KLi2BN2 (I4/mmm); r2SCAN meta-GGA; energy above hull 0.0 meV/atom; cohesive energy 4.16 eV/atom; density 2.18 g/cm³
Mn2(SO4)3 (R-3); r2SCAN+U; energy above hull 14 meV/atom; density 3.03 g/cm³ [observed: density = 3.24 g/cm³ (hexagonal)]